DFT results

trigonal NaTlReF6 (space group P-31c, #163); r2SCAN; principal component of the electric field gradient at the rhenium site: 3.77 ×10²¹ V/m²; quadrupole asymmetry parameter for rhenium: 0.00; magnitude of e²qQ/h at the Re site: 177 MHz; position of the highest-frequency peak in the rhenium NQR spectrum: 53.0 MHz; principal component of the electric field gradient at the fluorine site: 10.6 ×10²¹ V/m²; quadrupole asymmetry parameter for fluorine: 0.13
monoclinic CaCm2Te4 (space group P2/m, #10); r2SCAN+rVV10; total magnetic moment: 0.00 μB per formula unit
CoGa2Cl8 (space group C2/c); r2SCAN+U+rVV10; number of 3d electrons per cobalt atom in filled states: 7.2; cobalt 3d band centre (filled states only, valence band top at zero): -2.87 eV; number of 4s electrons per gallium atom in filled states: 0.9; gallium 4s band centre (filled states only, valence band top at zero): -7.81 eV; number of 4p electrons per gallium atom in filled states: 1.5; number of 3p electrons per chlorine atom in filled states: 5.4
tetragonal Fr2CuF6 (space group I4/mmm, #139); HSE06; calculated Eg: 2.03 eV